DFT results

With HSE06+D3(BJ), we obtain for CdPbSeTe [P3m1] (at 4.5 GPa) a mean atomic volume of 28.4 Å³ per atom.

With HSE, we obtain for scheelite-type strontium molybdate (+1.5% biaxial strain in the (001) plane, other dimensions held) a computed minimum direct band gap of 5.255 eV.

With HSE, we obtain for Au3 P1 Se4 [I-42m] a mean atomic volume of 24.5 Å³ per atom.

Calculations on MgCd6Se6Te [R3m] with r²SCAN yield an E_f of -0.81 eV/atom.

Calculations on Ca1 Si2 Zn2 [P6_3/mmc] with MS0 (remark: doubtful) yield a density of electronic states g(E) within roughly 0.2 eV on either side of the Fermi level of 0.415 states/eV per atom.

Calculations on Cu2 La2 Zn1 [Immm] with GGA-PBEsol yield a K_0 of 65 GPa.

Calculations on Au4 Ti1 [I4/m] with HISS+SOC yield a density of electronic states g(E) within roughly 0.4 eV on either side of the Fermi level of 0.351 states/eV per atom.

With LDA, we obtain for Ge1 Sc2 Te1 [P6_3/mmc] an E_f of -1.13 eV/atom.